Calculated properties

Crystal, Case, Theory, Remark, Result
interstitial O in amorphous InGaZnO4 of low density (5.53 g/cm³), "at a site where it rests at charge 0 as a peroxide ion, with O bonded to Zn at 1.96 Å, In at 2.13 Å, and O bonded to In at 2.18 Å, In at 2.24 Å, In at 2.33 Å, Fermi level at the conduction band minimum, against ½O2", DFT (r2SCAN), "a learned potential made the glass; not checked against measurements, and a related check on crystals missed; one site in one model", ΔE_f (charge 0) 0.41 eV
ZnI adsorbed on Mo(110), -, r²SCAN+rVV10//rev-vdW-DF2, the same calculation in rev-vdW-DF2 missed its lab check; a bond is so stretched that an adsorbate may be little more than its pieces, "formation energy, ΔE_form, using solid Zn, HI gas and H₂ gas as references -2.80 eV"
CH₃C(CH)CH₃ on Ru(10-15), -, r²SCAN+rVV10//rev-vdW-DF2, the same calculation in rev-vdW-DF2 missed its lab check, formation energy referenced to gas-phase CH₄ and H₂ 2.23 eV
oxygen vacancy (V_O) close to the interface between amorphous HfO₂ and amorphous In₂O₃, "a-In₂O₃, 6.5 Å from interface 2, 4-In-bonded site, E_F at a-In₂O₃ VBM, chemical potential from the O₂ molecule", HISS, one site in one model; not converged with the cell's size; not checked against measurements, "ΔE_f, charge state +1 1.13 eV; ΔE_f, charge state 0 3.78 eV"
CH₃C(CH)OH adsorbed on the Si-terminated NiSi₂(111) surface, -, r²SCAN+rVV10//rev-vdW-DF2, the same calculation in rev-vdW-DF2 missed its lab check, "formation energy E_f with respect to gaseous CH₄, H₂O and H₂ 2.96 eV"
cyclo[CCH2CHCHCHCH2CH2CH] adsorbed on Si-terminated IrSi(011) (axes b < a < c), -, rev-vdW-DF2, this method missed its lab check, formation energy referenced to gas-phase CH₄ and H₂ 7.52 eV
"O vacancy with one H inside, in amorphous InZnO (cation ratio In:Zn = 1:1)", "site mean, E_F set to the CBM, μ values = ½E(O₂) and ½E(H₂)", hybrid DFT (HSE06), a learned potential made the glass; not checked against measurements, ΔE_f (charge +1) 2.56 eV
SiOC(CH3)(CHC(CH3)(O)) adsorbed on Ni/Si-terminated NiSi(010) (axes b < a < c), -, optB88-vdW//rev-vdW-DF2, "the same calculation in rev-vdW-DF2 missed its lab check; some starts fell apart, so it may be short-lived", "formation energy (gas-phase reference states: CH₄, H₂O, SiH₄, H₂) 2.45 eV"
Ni(CH₃CH(CH₃)NCHCHNC(CH₃)CH₃)(ads) on Ni(111), -, r²SCAN+rVV10//rev-vdW-DF2, the same calculation in rev-vdW-DF2 missed its lab check, "ΔE_form (ref. Ni(s), CH₄(g), NH₃(g), H₂(g)) 7.63 eV"
CuH on Cu(111), -, optB88-vdW//rev-vdW-DF2, the same calculation in rev-vdW-DF2 missed its lab check, ΔE_form with Cu(s) and H₂(g) as reference states 0.86 eV
N on O's site in amorphous In-Ga-Zn oxide (In:Ga:Zn = 2:1:3), "at an O site originally bonded to Ga at 1.89 Å, In at 2.09 Å, In at 2.19 Å, Fermi level at the conduction band minimum, against ½N2 and ½O2", DD-PBE0, "a learned potential made the glass; not checked against measurements, and a related check on crystals missed; one site in one model; may include the glass's own relaxation", ΔE_f (charge +1) 5.13 eV; ΔE_f (charge -1) 3.85 eV
SiClCH₂CHCH₂/CoSi(100) with mixed Co/Si termination, -, optB88-vdW//rev-vdW-DF2, the same calculation in rev-vdW-DF2 missed its lab check, "formation energy (gas-phase reference states: CH₄, SiH₄, HCl, H₂) 0.17 eV"
"MoBr₂/MoSi₂(10-11) (hexagonal phase, Si termination)", -, optB88-vdW//rev-vdW-DF2, "the same calculation in rev-vdW-DF2 missed its lab check; some starts fell apart, so it may be short-lived", "formation energy, ΔE_form, using solid Mo, HBr gas and H₂ gas as references -2.34 eV"
Ru(Me-amd)2(CO) adsorbed on Al-terminated RuAl(100), "Me-amd: N,N'-dimethylacetamidinate", rev-vdW-DF2, this method missed its lab check, "formation energy E_f with respect to solid ruthenium and gaseous CH₄, NH₃, H₂O and H₂ 6.89 eV"
CH₂C(O)CHC(CH)O on Rh(111), -, RPBE//rev-vdW-DF2, the same calculation in rev-vdW-DF2 missed its lab check, "formation energy E_f with respect to gaseous CH₄, H₂O and H₂ 7.88 eV"
interstitial O in amorphous In-Zn oxide (In:Zn = 5:1), "at a site where it rests at charge 0 as a peroxide ion, with O bonded to In at 2.11 Å, In at 2.27 Å, and O bonded to Zn at 2.15 Å, In at 2.23 Å, In at 2.23 Å, Fermi level at the conduction band minimum, against ½O2", DFT (r2SCAN), "a learned potential made the glass; not checked against measurements, and a related check on crystals missed; a single hole may be bound too weakly; one site in one model", ΔE_f (charge -1) 0.26 eV